## Ti (11-20) surface (R-3m, no. 166), 5.8 Å thick film
DFT (r2SCAN) results
average nearest-neighbour interatomic distance: 2.721 angstrom
height difference between the highest and lowest nuclei in the film: 4.147 angstrom
separation of the closest pair of atoms: 2.694 angstrom

## Ag5Al (Cm), Sn substituting for Al, 1 in 6
DFT-PBEsol results
electronic DOS in a window of about ±0.4 eV centered on the Fermi energy: 0.260 states/eV per atom

## Ca3Mg4Sc (P4/mmm, no. 123)
hybrid DFT (HSE06) results
electronic DOS in a window of about ±0.2 eV centered on the Fermi energy: 0.691 states/eV per atom

## Nb3TeI7 (P3m1, no. 156), two-dimensional (2D) nanosheet, thickness of 2 layers
r²SCAN+D3(BJ) results
remark: doubtful
conduction band minimum below the vacuum level: 4.11 eV

## VMn3Te8 (R-3m)
r²SCAN+rVV10 results
electronic DOS in a window of about ±0.4 eV centered on the Fermi energy: 0.423 states/eV per atom
spin polarisation near the Fermi level: 57.82 %
maximum local spin moment: 3.681 μ_B

## Sc4InAl2N7 (Cm), neutral N vacancy (site 3 of 7), 42-atom cell, from the pure elements
OFR2 results
remark: doubtful: it includes the strain energy of another functional's geometry
energy of formation: 4.26 eV

## CaPtF6 (R-3), Sb substituting for Pt, 1 in 4
DFT (LDA) results
net spin magnetisation per cell: 0.975 μ_B
maximum local spin moment: 0.273 μ_B

## TiMoN (P4/nmm), (100) surface, 7.6 Å film
DFT-PBEsol results
electronic DOS in a window of about ±0.2 eV centered on the Fermi energy: 0.730 states/eV per atom

## ZrAgAl, (100) film, about 11 Å thick, with Zn for the outermost Ag
DFT (r2SCAN) results
computed electronic band gap: 0.00 eV

## BaCrNiAs2 (I-4m2, no. 119), neutral v_{Ba}, 25-site supercell, all Δμ = 0 relative to the elemental phases
DFT (r2SCAN) results
remark: doubtful
energy of formation: 2.83 eV

## ScCoPdAl (110) surface (F-43m, no. 216), 4.3 Å thick film
DFT-PBEsol results
net magnetic moment μ: 0.00 μB per atom

## HfMo3Se2Te6 (P3m1, no. 156), Bi_{Te} (site 5 of 6), site fraction 1/24
rVV10 results
electronic DOS in a window of about ±0.4 eV centered on the Fermi energy: 0.378 states/eV per atom

## TiRhCoZn (110) surface (F-43m, no. 216), 10.4 Å thick film
r²SCAN+rVV10 results
workfunction: 4.63 eV

## K2Pt (Fm-3m, no. 225)
evGW0@r²SCAN results
computed minimum direct band gap: 2.493 eV

## Y6In5Ga (010) surface (Cmmm, no. 65), 15.6 Å thick film
DFT (LDA) results
electronic DOS in a window of about ±0.2 eV centered on the Fermi energy: 0.753 states/eV per atom

## Sr2CuPd (Cm)
OFR2 results
electronic DOS in a window of about ±0.4 eV centered on the Fermi energy: 0.578 states/eV per atom

## NbV3S8 (Imm2)
r²SCAN+D3(BJ) results
electronic DOS in a window of about ±0.4 eV centered on the Fermi energy: 0.303 states/eV per atom
spin polarisation near the Fermi level: -46.16 %
maximum local spin moment: 1.155 μ_B

## IrRhCoNi (11-20) surface (R3m, no. 160), 6.6 Å thick film
hybrid DFT (HSE06) results
computed electronic band gap: 0.00 eV

## Fr3FeF6 (110) surface (Fm-3m, no. 225), 13.5 Å thick film
r²SCAN+rVV10 results
maximum local spin moment: 4.167 μ_B

## Ca2ScOsO6 (P21/c, no. 14)
N12 results
remark: not the ground state
computed energy separation between the highest filled and lowest empty states: 0.000 eV

## Cd4Se3Te (11-20) surface (R3m, no. 160), 10.9 Å thick film
hybrid DFT (HSE06) results
conduction band minimum below the vacuum level: 4.05 eV

## Ti4Cu3O12 (Im-3), neutral O interstitial, 38-atom cell
hybrid DFT (HSE06) results
electronic DOS in a window of about ±0.4 eV centered on the Fermi energy: 0.268 states/eV per atom

## ScAl2B3N6 (Cm, no. 8), Sn_{Al} (site 2 of 2), site fraction 1/6
r²SCAN+rVV10 results
substitution energy: 6.27 eV

## Ag3Al5 (010) surface (Cm, no. 8), 7.3 Å thick film
BEEF-vdW results
workfunction: 4.35 eV